First-principles data

Task: estimate the r²SCAN molecular dynamics result for the recoil ejection of Ga(OH) from the surface of GaN(0001), with OH on three in four of the top Ga atoms and H2O on the rest (kick along the outward normal to the group Ga(OH) as a whole, which has 3 Ga-N bonds to the surface and whose Ga lies 2.34 Å below the highest atom, 1.05 nm² cell at 0 K, one trajectory after a recoil of 11.01 eV).
Answer: kinetic energy of the Ga(OH) along the normal (at 11.8 fs) 9.45 eV, kinetic energy of the Ga(OH) along the normal (at 22.3 fs) 6.99 eV, kinetic energy of the Ga(OH) along the normal (at 37.3 fs) 4.03 eV, kinetic energy of the Ga(OH) along the normal (at 56.8 fs) 1.98 eV, kinetic energy of the Ga(OH) along the normal (at 82.3 fs) 1.49 eV and kinetic energy of the Ga(OH) along the normal (at 112.3 fs) 0.93 eV